DFT results

Task: estimate the PBEsol ΔSCF on r2SCAN+rVV10 geometries result for a surface Zn atom (bonded to 3 O, and to C of the adsorbate; 1.1 Å below the adsorbate-free surface's top heavy atom) beside reacted GaMe3 (split into C2H6Ga (on O) and CH3 (on Zn)) on ZnO(0001) (wurtzite, hydroxylated, 5.6 bridging OH/nm²) (surface coverage 0.92 nm⁻²) (remark: its lab check passed, but had no case like this; the slab has an unscreened polarization field; the slab's own field lowers the top's lines by roughly 0.2 eV against the substrate's; other products may be lower).
Answer: Zn 2p3/2 binding energy shift relative to the substrate peak -0.27 eV

Q: What does r2SCAN ΔSCF on r2SCAN+rVV10 geometries give for a Zn atom (in HOZn; bonded to O, and to 3 O of the surface) of the adsorbed product of the step O-ZnEt* + H2O → O-Zn(OH)* + C2H6 (earlier: ZnEt2 binds at O-H and loses Et as C2H6) on amorphous InGaZnO4 surface at a coverage of 6.9 OH per nm² (surface coverage 0.86 nm⁻²) (remark: its lab check passed, but had no case like this; one small patch, and a learned potential made the glass; the surface is metastable, as it has a lower form; the product may have lower forms)?
A: The Zn 2p3/2 binding energy shift relative to the substrate peak is 0.98 eV, the initial-state part of BE(Zn 2p3/2) − BE(substrate Zn 2p3/2) is 0.63 eV and the final-state (screening) contribution to the Zn 2p3/2 binding energy shift from the substrate line is 0.35 eV.